## AlCuPdZr (space group #216)
r2SCAN meta-GGA results
wavelength (dip in reflectance): 420 nm
reflectance (dip in reflectance): 35 %

## Ni$_{2}$TiZr (space group #166)
r2SCAN meta-GGA results
wavelength (dip in reflectance): 420 nm
reflectance (dip in reflectance): 45 %

## Pd$_{5}$TaZn (space group #123)
r2SCAN meta-GGA results
wavelength (dip in reflectance): 460 nm
reflectance (dip in reflectance): 59 %

## Mg2NbGa4 (space group I4/mmm)
r2SCAN meta-GGA results
wavelength (dip in reflectance): 620 nm
reflectance (dip in reflectance): 45 %

## Cu$_{4}$Y (space group #139)
r2SCAN meta-GGA results
wavelength (dip in reflectance): 470 nm
reflectance (dip in reflectance): 42 %

## AuLaSrZn (space group #99)
r2SCAN meta-GGA results
wavelength (dip in reflectance): 580 nm
reflectance (dip in reflectance): 61 %

## Hf6SnSb2 (space group P-62m)
r2SCAN meta-GGA results
wavelength (dip in reflectance): 410 nm
reflectance (dip in reflectance): 34 %

## AuZn3 (space group P63/mmc)
r2SCAN meta-GGA results
wavelength (dip in reflectance): 720 nm
reflectance (dip in reflectance): 57 %